HSE06 predicts that an O vacancy with added H near the interface of orthorhombic Hf0.5Zr0.5O2(100) on amorphous SiO2 (0.3 Å into the orthorhombic Hf0.5Zr0.5O2 from interface 2) (remark: one site in one model; the passivant doesn't stay bonded at the defect; a nearby site is lower; a lower state of another sort isn't counted; includes a wider rearrangement of the stack; its depth differs with its charge; this method missed its lab check) has a thermodynamic transition level (+3/+1) with respect to the valence band maximum of orthorhombic Hf0.5Zr0.5O2 of 2.84 eV.